First-principles data

RuTiV2 (F-43m) was studied in HISS, where its density of states within about 0.2 eV of the Fermi level equals 0.966 states/eV per atom and its mean Fermi velocity equals 4.313 10⁵ m/s.

Within LDA, NbSi (Pnma) (remark: doubtful: it includes the strain energy of another functional's geometry) is found to have an energy of formation of -0.60 eV/atom.

Cd3Nb2O8 (C2/m) was studied in r²SCAN+D3(BJ)-ATM, where its mean electron mass equals 0.69 m_e.

AgCoGa2Ni4 (I4/mmm) was studied in r2SCAN, where its energy of formation equals -0.09 eV/atom.